{"compound": "Ga₆PdRu₅", "space_group": "Immm", "system": "(001) surface, slab thickness = 12.7 Å", "method": "DFT (PBEsol)", "surface energy per unit area [J m⁻²]": 2.00}
{"compound": "Nb5Sn", "space_group": "Cmmm", "system": "(100) surface, 4.6 Å film", "method": "MACE-MPA-0 (machine-learned potential)", "surface energy per unit area [J m⁻²]": 1.84}
{"compound": "AuNaSe₂", "space_group": "P2₁/c", "system": "(100) surface, slab thickness = 13.6 Å", "method": "rMS-RPBEl", "remark": "doubtful: it includes the strain energy of another functional's geometry", "surface energy per unit area [J m⁻²]": 0.16}
{"compound": "Ga₂RuCa", "space_group": "Pnma", "system": "(100) surface, slab thickness = 7.3 Å", "method": "r²SCAN+SOC", "surface energy per unit area [J m⁻²]": 1.32}
{"compound": "Ga₂MgGeO₆", "space_group": "C2/c", "system": "(100) surface, slab thickness = 8.3 Å", "method": "DFT (LDA)", "remark": "doubtful: it includes the strain energy of another functional's geometry", "surface energy per unit area [J m⁻²]": 0.52}
{"compound": "Zn₆MnMg", "space_group": "Amm2", "system": "(010) surface, slab thickness = 12.4 Å", "method": "PET-OMat-S (machine-learned potential)", "surface energy per unit area [J m⁻²]": 0.84}
{"compound": "NbV4Mn5", "space_group": "P4/mmm", "system": "(101) surface, 11.3 Å film", "method": "PET-OMat-S (machine-learned potential)", "surface energy per unit area [J m⁻²]": 2.97}
{"compound": "Ga₃Co₄V", "space_group": "I4/mmm", "system": "(100) surface, slab thickness = 10.0 Å", "method": "MACE-MPA-0 (machine-learned potential)", "surface energy per unit area [J m⁻²]": 1.64}
{"compound": "Pb6Se5Te", "space_group": "C2/m", "system": "(010) surface, 6.5 Å film", "method": "revTPSS", "remark": "doubtful: it includes the strain energy of another functional's geometry", "surface energy per unit area [J m⁻²]": 0.57}
{"compound": "ullmannite-type BiIrSe", "system": "(001) surface, slab thickness = 6.3 Å", "method": "PET-OMAD-S+D3(BJ) (machine-learned potential)", "surface energy per unit area [J m⁻²]": 1.50}
{"compound": "Zn₃CdTe₄", "space_group": "Cm", "system": "(010) surface, slab thickness = 10.9 Å", "method": "DFT (PBEsol)", "surface energy per unit area [J m⁻²]": 0.30}
{"compound": "Pd3Zn2O8", "space_group": "C2/m", "system": "(110) surface, 10.0 Å film", "method": "hybrid DFT (HSE06)", "surface energy per unit area [J m⁻²]": 1.30}